Calculated properties

Crystal; Case; Functional; Remark; ΔE_seg for the lowest-energy segregation site, bulk CoSi2 substitutional reference (negative = attractive) [eV]
C on a Si site at the Si-terminated CoSi2(111)/bcc Ta(110) coincidence interface; 1.22 nm² of interface per solute atom, supercell with 5:8 surface cells, rotation angle 24.7°, in-plane strains in Ta of 0.5% and -1.5%; r2SCAN meta-GGA; "not checked against measurements; an idealized interface, with no sites tried inside the Ta"; -2.09
ruthenium substituting for cobalt at the coincidence interface between Si-terminated CoSi2(111) and Si-terminated 3C-SiC(111); 1 solute per 1.10 nm², 9:13 surface unit cell match, twist angle 13.9°, SiC strain 1.5% and 1.5%; RPBE; "not checked against measurements; an idealized interface, with no sites tried inside the SiC"; -0.69